Computed values

aqueous conversion of [Pb(SO4)(OH)(H2O)3]⁻ (square pyramidal, singlet, ligand bound by 1 sulfuryl O) to [Pb(SO4)(OH)(H2O)]⁻ (trigonal pyramidal, singlet, ligand bound by 1 sulfuryl O), balanced by liquid water; ligand, in any protonation state: sulfate; ωB97M-V/SMD//B3LYP-D4 with 12 explicit outer waters and a learned potential's vibrations (remark: not checked against measurements; unsure by about 10 kJ/mol); ΔG⦵ at 25 °C: 8.0 kJ/mol
rutile SnO$_2$ [P4$_2$/mnm, No. 136], substitutional chromium impurity at the tin site (CrSn), charge +1, spin 1/2, about D2h symmetry; r2SCAN on HSE06 geometries (remark: the ground state is unsure); total spin population on the Cr atoms: 1.27 electrons; total spin population on the O atoms: -0.32 electrons; total spin population on the Sn atoms: 0.04 electrons
indium gallium oxide (amorphous, 2 In per 1 Ga), O atom (bonded to 2 In and 2 Ga; 3.01 Å from the defect) at interstitial H (charge -1; as a hydroxyl; nearest metals Ga at 2.4 Å, In at 2.5 Å, In at 2.7 Å, In at 2.7 Å and In at 2.8 Å); r2SCAN meta-GGA (remark: such values missed their lab check; a learned potential made the glass; metals trap two of the electrons, and in HSE06 such forms are almost never as stable as charge +1); oxygen-17 quadrupolar coupling C_Q: 2.47 MHz; EFG tensor asymmetry: 0.14
surface reaction SiH$_3$Cl(ads) → SiH$_2$Cl(ads) + H(ads) on ScSi(010) with mixed Sc/Si termination (c < a < b); harmonic transition-state theory on r2SCAN+rVV10//rev-vdW-DF2 (remark: the same calculation in rev-vdW-DF2 missed its lab check on barriers; a lower path, on which other bonds change too, may exist; it probably has a faster way to split; only an estimate, as no saddle converged); log₁₀ of the forward rate constant k$_f$ (s⁻¹) at 200 °C: 8.4; log₁₀ of the forward rate constant k$_f$ (s⁻¹) at 300 °C: 9.2; log₁₀ of the forward rate constant k$_f$ (s⁻¹) at 400 °C: 9.7; log10 of the site-normalized backward rate constant in s⁻¹ at unit coverages, 300 °C: 4.0; base-10 logarithm of the reactive sticking coefficient at 300 °C: 0.0
substitutional B on the Ga site at the 180° domain wall lying in the (11$\bar{2}$0) plane of wurtzite GaN, armchair IDB, q = 0, 1 defect per 114 Å² of wall, rigid planar wall motion; r2SCAN+rVV10 (remark: not checked against measurements); migration barrier for the domain-wall step through the defect, easier direction: 2.245 eV; migration barrier for the domain-wall step through the defect, harder direction: 2.245 eV; ΔE$_{barrier}$ for the DW to pass the defect, overall, easier direction: 2.519 eV; highest overall energy barrier for domain-wall motion past the defect in the harder direction: 2.519 eV; domain-wall motion barrier without the defect, for the same wall area: 2.263 eV
intermediate of the gas-phase ligand exchange Ru(CH3)Cp(CO)2 + GeH4 → RuHCp(CO)2 + GeH3CH3, singlet, Ru–C not yet broken, Ru–H already formed, no other reacting bond present; ωB97X-D3(BJ); ΔS with respect to the free reactants at 298 K and 1 bar: -141.7 J/(mol K); bond length d_Ru–Ge of the additional bond between the two reacting species: 2.48 Å; MBO of the extra Ru–Ge bond between the two reactants: 0.65; overall charge on the first reactant's atoms by Hirshfeld (stockholder) partitioning: 0.01 e
otherwise clean GaP(110), reaction PH3(g) + CH3* → PH2* + CH4(g) (exchange with a surface group; the molecule's H atom bonds to the surface group's C atom, and the rest of the molecule stays on the surface) at a surface Ga atom, a neighbouring P bears H, 1.25 nm² cell; RPBE//r2SCAN+rVV10 (remark: not checked against measurements); reactant adsorption energy (negative if bound): -0.25 eV; reaction energy from separated reactants to separated products: -0.65 eV; ΔE (separated reactants → adsorbed products, before desorption): -0.48 eV; desorption energy E$_{des}$ of the gaseous product: -0.17 eV
wurtzite-structure ZnO with 25% of its cation sites occupied by Ca, (0001) film, biaxial strain ε = -3%, one Zn$_{36}$Ca$_{12}$O$_{48}$ quasirandom cell, lowest-lying unconstrained +P to −P path found, 48 f.u.; HSE06 on r2SCAN+rVV10 geometries; calculated bandgap (at the transition state): 3.0 eV
the reaction Cu(P(CH3)3)(Cp)* + H* → Cu(P(CH3)3)* + CpH* on Al/Cu-terminated η2-CuAl(001) (axes b < c < a); r2SCAN+rVV10//rev-vdW-DF2 (remark: this method puts whole depositions too far uphill); ΔE$_{rxn}$ (species adsorbed separately): -0.99 eV
3R-MoS$_2$, substitutional potassium impurity at the molybdenum site (KMo); HSE06 hybrid DFT; closest potassium–sulfur distance, charge state -1: 2.70 Å; off-center distance of the K dopant, charge state -1: 0.11 Å; closest potassium–sulfur distance, charge state -2: 2.67 Å; off-center distance of the K dopant, charge state -2: 0.20 Å; closest potassium–sulfur distance, charge state -3: 2.68 Å; off-center distance of the K dopant, charge state -3: 0.03 Å
4H-SiC [P6$_3$mc, No. 186], beryllium-magnesium pair (BeSi–MgSi), 4H polytype, charge -1, spin 1/2, on the hexagonal site of Si and the hexagonal site of Si, about C1 symmetry, nucleus: Mg with 4 C at 2.06 to 2.19 Å, part of the defect, 2.17 Å from the atom with the most spin; PBEsol on HSE06 geometries (remark: may be spin-contaminated; the isotropic part lacks core polarization); A$_{iso}$(²⁵Mg): 3.36 MHz; axial component b of the ²⁵Mg hyperfine tensor (A$_∥$ = A$_{iso}$ + 2b): 1.46 MHz
free-standing (010) slab of polar orthorhombic (Pca21) ZrO$_2$ with 6 cation layers, polar axis [001], F-substituted surfaces, 2 O per 27 Å² on each face exchanged for 2 F apiece; r2SCAN on r2SCAN+rVV10 geometries (remark: not checked against measurements; the bare film is only metastable; it may have no barrier to the lower form; only metastable); energy of the exchange reaction between the bare film and HF, evolving H$_2$O, per O replaced by 2 F (negative if exothermic): -2.514 eV
α-quartz SiO2 [P3221], Hf on Si's site next to Zr on Si's site, charge +1, spin 1/2, about C1 symmetry, nucleus: Si with 4 O at 1.61 Å, 4.21 Å from the atom with the most spin; r2SCAN on HSE06 geometries (remark: the isotropic part lacks core polarization); isotropic hyperfine interaction with the ²⁹Si nucleus: -0.62 MHz; b(²⁹Si) (A∥ = a + 2b): -0.27 MHz
RhCl₃* → RhCl₂* + Cl* on Rh(111) already carrying 7.0 × 10¹⁴ CH₃/cm², simulation cell of 1.01 nm² in the surface plane; rev-vdW-DF2 (remark: this method missed its lab check on clean surfaces' barriers; the saddle has no imaginary mode on a rigid slab); barrier height from the adsorbed reactant to the transition state: 0.62 eV; transition-state level on the energy profile, with the gas-phase reactant as zero: -3.00 eV
sapphire (Al$_2$O$_3$), chlorine-gallium pair (ClO–GaAl), charge 0, spin 1/2, about C1 symmetry, nucleus: Cl with 3 Al at 2.13 to 2.23 Å and 1 Ga at 2.43 Å, part of the defect, 2.43 Å from the atom with the most spin; HSE06 hybrid DFT (remark: this charge is never the stable one; the isotropic part lacks core polarization; in a test radical the isotropic part was over 25% off the all-electron value); a$_{iso}$(³⁵Cl): 35.2 MHz; anisotropic ³⁵Cl hyperfine parameter b (A∥ = a + 2b): 4.85 MHz
rutile TiO$_2$, substitutional technetium impurity at the titanium site (TcTi), net spin moment: 2 μB for charge -1, 3 μB for charge -2; HISS (remark: a lower electronic state was found; other motions may carry the capture; depends on the cell's size; the host also self-traps holes; from an extrapolated curve; such barriers missed their lab check, and real ones can be far lower); Marcus activation energy for hole capture by the defect in charge state -2: 1.22 eV
gas-phase protolysis of the Ta–Cp bond in TaCp(CO)4 by HCl, giving TaCl(CO)$_4$ + CpH; ωB97X-D3(BJ); Ta-Cl distance (new bond, first product): 2.32 Å; Mayer bond order of the first product's new tantalum–chlorine bond: 1.09; Hirshfeld charge of Ta in the first product: 0.32 e; new H–C bond length in the second product: 1.11 Å; BO_Mayer(H–C) of the new bond in product 2: 0.92
a-SiC:H with 42 at.% H (modeled as Si$_{40}$C$_{44}$H$_{60}$), reaction Si-H + CH3OH → Si-OCH3 + H2 of one molecule with one Si-H bond, representative Si–H bond (1.48 Å) at an Si with 1 H, 1 C and 2 Si neighbours, the leaving H having 1 Si neighbours; PBE0-D3(BJ) on r2SCAN+rVV10 geometries (remark: barely checked against measurements; the glass is a bond-switching model; probably about 0.2 eV too low, to judge by coupled cluster on molecules); barrier height ΔE‡ relative to the infinitely separated molecule and glass: 2.59 eV; transition-state energy above the molecule's lowest state beside the bond: 2.53 eV
indium zinc oxide (amorphous, 5 In per 1 Zn), random atom, undefected; HSE06 ΔSCF on r2SCAN geometries (remark: not checked against measurements; a learned potential made the glass); average In 3d binding energy shift of 14 sites with respect to the In average in the defect-free film: -0.07 eV; XPS binding-energy shift of In 3d from the indium average in the defect-free film (lowest value among 14 sites): -0.43 eV; In 3d binding energy minus its mean over In atoms in the defect-free film, highest of 14 sites: 0.32 eV; 1σ width of the In 3d core-level shift (CLS) distribution for 14 sites: 0.24 eV; mean In 3d core-level binding-energy shift over the 3 sites bonded to 5 O (relative to the In mean in the defect-free film): 0.09 eV; mean In 3d core-level binding-energy shift over the 11 sites bonded to 6 O (relative to the In mean in the defect-free film): -0.11 eV
O vacancy with 2 N in place of 2 O beside it near the interface of monoclinic HfO2(001) on amorphous SiO2, 0.7 Å from interface 1, on the monoclinic HfO$_2$ side; HISS (remark: one site in one model; shallow levels aren't counted; involves a charge at which two N have bonded as N2 or its anion; the defect moves or rebonds away from this site; a nearby site is lower; a lower state of another sort isn't counted; includes a wider rearrangement of the stack; a more oxidized form may be more stable); most stable charge state for E$_F$ at the valence band maximum of monoclinic HfO$_2$: 6 e; q$_{stable}$ (E$_F$ at CBM of m-HfO$_2$): -2 e
interstitial O in amorphous Ga-Zn oxide (Ga:Zn = 1:1), mean over sites; HSE06 + transition-state theory with r2SCAN prefactors (remark: a learned potential made the glass; not checked against measurements; a lower hop is often missed; leaves out hops that are too fast for the theory, which lowers the mean); decimal logarithm of the per-second rate at which the extra oxide ion moves on over the lowest barrier, charge -2, at 100 °C: 0.9; decimal logarithm of the per-second rate at which the extra oxide ion moves on over the lowest barrier, charge -2, at 250 °C: 4.4; decimal logarithm of the per-second rate at which the extra oxide ion moves on over the lowest barrier, charge -2, at 400 °C: 6.3
Ge, sulfur-tin pair (SGe–SnGe), net spin moment: 0 μB for charge +2, 1 μB for charge +1; HISS; ΔQ (+2/+1): 1.20 amu^½ Å; maximum displacement of any atom between the q = +2 and q = +1 geometries: 0.05 Å
amorphous Al$_2$O$_3$ sandwiched between TiN(001) electrodes with 5.2 additional O atoms/nm², added N atom (bonded to 1 Ti at 1.77 Å and 2 Al at 1.83 to 1.92 Å; 1.9 Å into the amorphous Al2O3 from the electrode's outer plane) at N on O's site (1.9 Å into the amorphous Al2O3 from the electrode's outer plane) in a stack; r2SCAN meta-GGA (remark: one small model of the interface; the stack has a lower, rebuilt form); topological (Bader) charge of N in the ground state: -1.81 e; number of electrons gained by the core-ionized atom in bands within ~1 eV of E$_F$: 0.00
bare Ti(0001), ordered monolayer of the thiol C6H6S (R-SH → RS* + ½ H2, R = phenyl), 4.49 molecules per nm², 2 per cell; optB88-vdW on rev-vdW-DF2 geometries (remark: not checked against measurements; r2SCAN+rVV10's magnetism here may be an artefact; a ring has leant over, and binds through its carbons; without spin, though the layer may be magnetic); energy of reaction per attached molecule starting from the unfunctionalised substrate and the gas (negative if downhill): -3.66 eV